First-principles data

Crystal  Symmetry  Method  ΔH_mix relative to HfSiO4 (P21/c) and HfSnO4 (P21/c) [meV/atom]  Hole effective mass (harmonic mean over directions) [m_0]
Hf2SnSiO8  No. 2  DFT (PBEsol)  23.64  1.993